{"compound": "bixbyite In2O3", "space_group": "Ia-3", "system": "Bi on In's site, charge 0, on the In site with 6 O at 2.13 to 2.23 Å, atom: Bi with 6 O at 2.25 to 2.36 Å, part of the defect", "method": "r²SCAN ΔSCF", "remark": "such values missed their lab check, which had only other elements; the frozen core may make Bi's shifts too large", "Bi 4f BE shift due to initial-state effects, relative to the Bi-on-In defect at q = +2 [eV]": -1.79}